Simulation summary

Formula; Symmetry; Functional; Result
Sr3Au4Zn7; C2/m, #12; r2SCAN; "mean Bader basin volume (Sr) 18.4 Å³; mean Bader basin volume (Au) 28.6 Å³; mean Bader basin volume (Zn) 17.2 Å³"
RbWBr6; C2/c, #15; r2SCAN+U+rVV10; "mean Bader basin volume (Rb) 28.6 Å³; mean Bader basin volume (W) 13.2 Å³; mean Bader basin volume (Br) 34.2 Å³"